DFT results

1. tetragonal LaOBr (001) covered by cubic BaMoO3 (100): r2SCAN+rVV10 (remark: this method failed a lab check: work of separation) ideal work of separation 0.690 J/m²
2. ZrS3 on ZrS2: r2SCAN+rVV10 binding energy Eb 14.8 meV Å⁻², interlayer distance 3.37 Å, interface dipole (ID) -0.0975 eV